First-principles data

PBEsol predicts that copper has a density of states within about 0.4 eV of the Fermi energy of 0.288 states/eV per atom.
PBEsol gives ordered W0.5Mo0.5Ge0.75Si1.25 (Amm2) a density of states within about 0.4 eV of the Fermi energy of 0.170 states/eV per atom.
PBEsol gives ordered MnSb0.5As0.5 (P-6m2) a density of states within about 0.4 eV of the Fermi energy of 0.678 states/eV per atom, an electron spin polarization in an energy window around EF of -14.78 % and a largest atomic spin magnetic moment of 2.979 μB.
WC gives K2PbP3 (R-3m) (remark: doubtful) a density of states within about 0.4 eV of the Fermi energy of 0.331 states/eV per atom.
r²SCAN gives Cu3SbSe4 (I-42m) a density of states within about 0.4 eV of the Fermi energy of 0.403 states/eV per atom.
PBE gives carbon substituting for nitrogen (CN) (site 1 of 6) in Ga3AlN3As (P3m1) (doped with 16.7% carbon) a density of states within about 0.4 eV of the Fermi energy of 0.126 states/eV per atom.
PBE predicts that TiMo3C2N2 (P-3m1) has a density of states within about 0.4 eV of the Fermi energy of 0.371 states/eV per atom.
PBE predicts that carbon substituting for nitrogen (CN) in rock-salt zirconium nitride (site fraction 1/16) has a density of states within about 0.4 eV of the Fermi energy of 0.308 states/eV per atom.
AM05 predicts that Sb substituting for Si (site 5 of 5) in Mo2Pt4NiSi5 (Pm) (1 in 10) has a density of states within about 0.4 eV of the Fermi energy of 0.461 states/eV per atom.
LDA predicts that ordered Hf0.5Zr0.5STe (P3m1) has a density of states within about 0.4 eV of the Fermi energy of 0.231 states/eV per atom.
r²SCAN predicts that PtNiSi2 (P4mm) has a density of states within about 0.4 eV of the Fermi energy of 0.257 states/eV per atom.
PBEsol predicts that Zr3CN (R3c) has a density of states within about 0.4 eV of the Fermi energy of 0.606 states/eV per atom.
LAK gives antimony arsenide (R3m) a density of states within about 0.4 eV of the Fermi energy of 0.127 states/eV per atom.
PBEsol gives TiNbAl6 (P4/mmm) a density of states within about 0.4 eV of the Fermi energy of 0.326 states/eV per atom.
rSCAN gives a neutral B vacancy (next to 2 C) in B13C2 (R-3m) (30-atom cell) a density of states within about 0.4 eV of the Fermi energy of 0.131 states/eV per atom.
PBE predicts that LiPt2Sn (P6_3/mmc) has a density of states within about 0.4 eV of the Fermi energy of 0.442 states/eV per atom.